Simulation summary

Compound	Space group	Case	Theory	Remark	Magnetization M [μB/atom]
trigonal VTi2Si2C5	P3m1	on the lattice of NbTi2Si2C5	DFT (r2SCAN)	-	0.09
cubic Ba2CePuO6 (barium cerium plutonium oxide)	Fm-3m	-	DFT (PBEsol)	-	0.40
Cs2CaMn2Te4	C2/m	-	hybrid DFT (HSE06)	-	0.00
trigonal Cs2LiMnH6 (cesium lithium manganese hydride)	P-3m1	-	PBEsol+SOC	-	0.20
rhombohedral Ni2CoGaO6 (nickel cobalt gallium oxide)	R3	-	hybrid DFT (HSE06)	-	0.20
Gd2BiO2	I4/mmm	+3% shear strain between [001] and [100]	DFT (PBEsol)	-	2.79
tetragonal intermetallic Fe7Mn3PdNi3	P4mm	-	DFT (PBEsol)	doubtful	0.84
MnSeO5	C2/c	-	OFR2	-	0.43